Simulation summary

r²SCAN+U with independent particles and r²SCAN+U's gap, at long wavelengths gives Ca$_{2}$FeOsO$_{6}$ in P2$_{1}$/c, no. 14 (gap: own, wavelength: 589, thickness: 50) an independent-particle refractive index in the long-wavelength limit of 2.70 and an IPA birefringence Δn(0) in the static limit of 0.046.